DFT results

compound & symmetry & case & method & remark & result \\
\hline
gaseous 1,3,5-C6H3F3 & - & name: 1,3,5-trifluorobenzene & r²SCAN-D4//ωB97X-D3(BJ) & - & IE_ad 9.25 eV \\
Si(SiH$_3$)$_2$(OH)-SiH$_3$ + HF$_2$⁻ + NH$_4$⁺ (aqueous Si–Si cleavage, Si cluster model) & - & 3 extra explicit H2O, [preassociated etchant] = 1 M, associative mechanism & ωB97M-V/SMD//B3LYP-D4 & this method missed its lab check & gas-phase electronic contribution to ΔG‡ at 25 °C 57.7 kJ/mol; implicit solvation contribution to the free energy barrier at 25 °C -20.6 kJ/mol; vibrational zero-point term in the activation Gibbs energy at T = 25 °C 0.8 kJ/mol; thermal enthalpy correction to ΔG‡ (excluding ZPE) at 25 °C 2.0 kJ/mol; entropy term (-TΔS) of the free energy barrier at 25 °C 47.5 kJ/mol \\
elementary step cyclo[CCH(O)CH$_2$CH$_2$CCHCH$_2$CH$_2$]* + O* -> cyclo[CCH(O)CH$_2$CH$_2$CCHCH$_2$CH]* + OH* on the Ru(0001) surface & - & - & harmonic transition-state theory on rev-vdW-DF2 & this method missed its lab check on barriers & log₁₀(k$_1$/s⁻¹), forward step, per site with θ = 1 for each adsorbed reactant, T = 200 °C 0.3; log₁₀(k$_1$/s⁻¹), forward step, per site with θ = 1 for each adsorbed reactant, T = 300 °C 2.6; log₁₀(k$_1$/s⁻¹), forward step, per site with θ = 1 for each adsorbed reactant, T = 400 °C 4.2; common logarithm of the rate constant of the back reaction in s⁻¹ per site, at 300 °C and unit coverages 5.4 \\
Cl substituting for Al at the coincidence interface of Al-terminated θ-CuAl2(001) with TiN(001) & - & one impurity atom per 0.72 nm², near-coincidence match of 1:4 surface cells, in-plane rotation 0°, misfit accommodated by straining TiN 0.3% and 0.3% & DFT (r2SCAN) & not checked against measurements; an idealized interface, with no sites tried inside the TiN & ΔE$_{FS}$ of a substitutional solute, bulk CuAl$_2$ site to CuAl$_2$ fracture surface (negative if bound) -3.22 eV \\
a free-standing (010) film of 6 cation layers cut from monoclinic (P21/c) ZrO2 & - & with 1 HCl taken up on each face per 27 Å² cell & one-shot HSE06 on r²SCAN+rVV10 orbitals and geometries & not checked against measurements; sensitive to the arrangement of H; the k-mesh can miss a band edge & two-surface average ionization energy (IE) 8.72 eV; electron affinity χ (two-surface average) 3.64 eV; calculated E$_{gap}$ (counting any surface states) 5.1 eV \\
the gas-phase dissociative ionization e⁻ + ClO2 → ClO + O⁺ + 2 e⁻ & - & - & CCSD(T)//ωB97X-D3(BJ) & not checked against measurements & minimum energy thermochemically required for the reaction at 0 K 15.92 eV \\
the reaction Mo(N(CH3)2)3(NH2)* → Mo(HN(CH3)2)(N(CH3)2)2(NH)* on Mo/N-terminated β-Mo2N(001) & - & - & harmonic transition-state theory on rev-vdW-DF2 & this method missed its lab check on barriers & log10 k$_f$(200 °C) in s⁻¹ -1.3; log10 k$_f$(300 °C) in s⁻¹ 1.2; log10 k$_f$(400 °C) in s⁻¹ 2.9; log10 of the reverse rate coefficient in s⁻¹ at 300 °C 2.2 \\
isolated Fe⁰–Co⁰ atom pair & - & lowest state found, a positive value means Co is the positive end of the dipole & scalar-relativistic r²SCAN & - & dipole at 1.2 Å internuclear separation -0.05 D; dipole at 1.3 Å internuclear separation -0.67 D; dipole at 1.4 Å internuclear separation -0.26 D; dipole at 1.5 Å internuclear separation -0.26 D; dipole at 1.6 Å internuclear separation -0.23 D; dipole at 1.8 Å internuclear separation -0.29 D \\
gas-phase dissociative electron attachment e⁻ + WCl5(SMe2) → WCl4(SMe2) + Cl⁻ & - & - & r²SCAN-D4//ωB97X-D3(BJ) & not checked against measurements & minimum energy thermochemically required for the reaction at 0 K -0.74 eV \\
gaseous Ir(C2H4)⁻ & - & singlet, anion of: (ethylene)iridium & ωB97X-D3(BJ) & a ground state's spin is unsure & charge on the Ir atom from Hirshfeld population analysis (HPA) -0.55 e; Hirshfeld charge of the ethene ligand -0.45 e \\
a-SiO$_2$ (4.1 OH/nm²) & - & dichlorobis(cyclopentadienyl)hafnium adsorbed on a full inhibitor layer of bis(dimethylamino)dimethylsilane (bound by SiMe2(NMe2)2 + H* → SiC4H12N* + C2H7N; 2.1 per nm²), less one molecule per cell,, A = 1.45 nm² per cell & rev-vdW-DF2//r²SCAN+rVV10 & not checked against measurements; one patch of a glass that a learned potential made; the reference layer relaxed to a lower form; the slab has a lower form & adsorption energy of the intact molecule, negative when bound -0.81 eV \\
bare anatase TiO$_2$(101) & - & etch step *OH + *OH → *O + H2O(g) (H2O forming from OH and a neighbouring OH; once the site has reacted with 2 HF), surface area of 1.16 nm² per cell & HSE06-D3(BJ)//r²SCAN+rVV10 & not checked against measurements; a better way to the gas may need less & desorption energy of the gaseous reaction product 0.80 eV \\
reaction Mo(PhEt)2* + O* → Mo(cyclo[C(CHCH3)CHCHCHCHCH])(PhEt)* + OH* on Mo(321) & - & PhEt: ethylbenzene & RPBE//rev-vdW-DF2 & the barrier may be too low, as DFT didn't follow the whole path & E$_{TS}$ − E$_{IS}$, with the reactants adsorbed separately as the initial state 1.76 eV \\
antipolar Pbca-Hf$_{0.5}$Zr$_{0.5}$O$_2$ with 9.38% of the host cations replaced by barium and 4.69% of the oxygen sites left vacant to compensate & - & relaxed lattice parameters and positions (zero stress), one Zr$_{15}$Hf$_{14}$Ba$_3$O$_{61}$ SQS, no configurational averaging & HSE06 on r²SCAN+rVV10 geometries & not checked against measurements; a more distorted form of the stress-free polar phase is lower & ΔE relative to the polar Pca2_1 phase -10.3 meV per formula unit \\
GaN & - & B$_{\mathrm{Ga}}$, charge state +1, total spin 1/2, approximate point group C3v & r²SCAN on HSE06 geometries & - & total boron spin population 0.00 electrons; total gallium spin population -0.02 electrons; total nitrogen spin population 1.02 electrons \\
the gas-phase reaction [MgBr2]2 → 2 MgBr2 & - & - & a collision-limit estimate on r²SCAN-D4//PBE0-D3(BJ) & not checked against measurements & log10(k∞,max/s⁻¹) at 200 °C -0.8; log10(k∞,max/s⁻¹) at 300 °C 2.3; log10(k∞,max/s⁻¹) at 400 °C 4.5 \\
B-doped Σ7 (321)[$\bar{1}$11] symmetric tilt grain boundary in fcc Ir & - & solute coverage of one atom per 0.83 nm² & DFT (r2SCAN) & not checked against measurements & free-surface segregation energy of an interstitial solute in bulk iridium (Ir), solute at its post-cleavage position without relocation (negative if favourable) -1.72 eV \\
free-standing monolayer PdSe2 (pentagonal) & - & - & hybrid DFT (HSE06) & - & calculated band gap 2.21 eV \\
LiAu$_3$Sn$_4$ & P6$_3$mc & r²SCAN geometry & LAK + Boltzmann transport with a constant mean free path & not checked against measurements & orbital magnetoresistance with the field perpendicular to the current (three-axis average, field × mean free path = 100 T nm) 1.8 %; orbital magnetoresistance with the field perpendicular to the current (three-axis average, field × mean free path = 1000 T nm) 41 %; longitudinal orbital MR (three-axis average, field × mean free path = 100 T nm) 0.59 %; longitudinal orbital MR (three-axis average, field × mean free path = 1000 T nm) 7.7 % \\
an interstitial O2 molecule in amorphous In2O3 & - & at a site beside a void where it rests at charge 0 as a triplet O2 molecule, with O bonded to no metal, and O bonded to no metal & DD-PBE0 & a learned potential made the glass; not checked against measurements, and a related check on crystals missed; one site in one model & E$_c$ − ε(0/2-) 0.31 eV; E$_c$ − ε(0/-) 0.62 eV; E$_c$ − ε(-/2-) 0.00 eV \\
[Zr(NH$_2$O)(OH)$_3$(H$_2$O)$_2$] in water & - & distorted pentagonal bipyramidal, singlet, ligand bound by 1 O on N and 1 amine N; ligand, in any protonation state: hydroxylamine & B3LYP-D4/C-PCM with no outer waters & - & bond length from Zr to the ligand's O on N 2.083 Å; d(Zr–N_amine) 2.269 Å; min. bond length (Zr-OH) 2.036 Å; longest Zr–O(hydroxide) bond length 2.063 Å; r$_{min}$(Zr–O$_{water}$) 2.465 Å; maximum Zr–O(water) bond length 2.537 Å \\
alpha-Al$_2$O$_3$ & - & C$_{\mathrm{Al}}$-O$_{\mathrm{i}}$ complex, charge +2, spin 1/2, about C1 symmetry, nucleus: O with 4 Al at 1.84 to 2.10 Å, 2.27 Å from the atom with the most spin & r²SCAN on HSE06 geometries & - & ¹⁷O nuclear quadrupole coupling e²Qq/h 2.56 MHz; spin-up minus spin-down electron count in the atom's Voronoi cell 0.096 electrons \\
interstitial hydrogen in amorphous indium gallium zinc oxide (In:Ga:Zn = 3:1:1) & - & structure 5, 168 atoms per cell, E$_F$ = E$_C$, μ = ½E(H$_2$) & HISS & a learned potential made the glass; not checked against measurements; includes a lasting rearrangement of the glass & formation energy of a hydroxyl with two nearby trapped electrons at the most stable site in charge state -1 -0.40 eV \\
Ca and Si co-doped wurtzite AlN (16.7% and 16.7% of cation sites, respectively) & - & (0001) film, ε$_{xx}$ = ε$_{yy}$ = -2%, single SQS cell (Al$_{32}$Ca$_8$Si$_8$N$_{48}$) & DFT (LDA) & not checked against measurements & a-axis lattice constant 3.099 Å; c-axis lattice parameter 5.108 Å \\
oxygen incorporated interstitially at the asymmetric Σ75 (3 $\bar{4}$ 0)/(2 $\bar{1}$1 10) interface between CsCl-type NiAl grains misoriented by 52.2° & - & site no. 3 of 141 in order of increasing energy from a machine-learning potential, 0.81 solutes per nm² & DFT-PBEsol & not checked against measurements; may depend on the cell's size & ΔE$_{seg}$ relative to the lowest-energy bulk site in NiAl (negative values favor segregation) -1.89 eV \\
bare C54-TiSi2(001) & - & reaction [C4H9O3P]H* + MoCl5 → [C4H9O3P]MoCl4* + HCl at a full inhibitor layer of butylphosphonic acid (bound by BuPO3H2 → PC4H10O3* + H*; 3.8 per nm²), 1.57 nm² cell & optB88-vdW//r²SCAN+rVV10 & not checked against measurements; the separated products may be too high; the slab has a lower form & reaction energy between isolated reactants and isolated products -0.01 eV \\
Hf$_{0.5}$Zr$_{0.5}$O$_2$ in the antipolar Pbca structure with a cation-site Ge doping level of 25% & - & relaxed lattice parameters and positions (zero stress), one Hf$_{12}$Zr$_{12}$Ge$_8$O$_{64}$ SQS, no configurational averaging & r²SCAN+rVV10 & - & mean Ge charge state from Bader partitioning, positive for electron loss 2.50 e; mean Hf charge state from Bader partitioning, positive for electron loss 2.73 e; mean Zr charge state from Bader partitioning, positive for electron loss 2.69 e; mean O charge state from Bader partitioning, positive for electron loss -1.33 e \\
a single P adatom on monolayer MoS2 & - & - & r²SCAN+rVV10 & - & shortest interatomic distance to S at the top of the lowest hopping barrier 2.17 Å; height above the topmost atom of the clean surface at the saddle point of the lowest-barrier hop 1.66 Å; net atomic charge from Bader analysis at the saddle of the easiest hop 0.38 e; Hirshfeld spin moment (absolute value) of the diffusing adatom at the top of the lowest hopping barrier 0.23 μB \\
gas-phase dissociative ionization e⁻ + AsMe2(NHMe) → AsMe2 + NHMe⁺ (rearranged) + 2 e⁻ & - & - & ωB97M-V//ωB97X-D3(BJ) & not checked against measurements & minimum energy thermochemically required for the reaction at 0 K 8.59 eV \\
atomic F on Co(0001)-(1×1)-H (H in fcc hollows) & - & coverage of 1.19 nm⁻² & RPBE & not checked against measurements; at best metastable, as a reacted form is lower in r2SCAN+rVV10 & adsorption energy E$_{ads}$ (negative = exothermic) -2.78 eV; binding energy relative to ½ F$_2$ (negative = more stable than ½ F$_2$) -1.79 eV \\
Al$_3$Sc & Pm$\bar{3}$m & bound H–vacancy pair, with the vacancy on the Sc site,, H adjacent to 4 Al and 1 Sc & PBEsol on rescaled r²SCAN geometries & not checked against measurements & binding energy of interstitial hydrogen to the vacancy excluding ZPE (positive for attraction) 0.17 eV; zero-point-corrected vacancy binding energy E$_{bind}$ of interstitial H (ZPE from r2SCAN, positive when binding is favorable) 0.22 eV \\
gaseous C3F6 & - & name: hexafluoropropene & ωB97X-D3(BJ) & - & ZPE 0.946 eV \\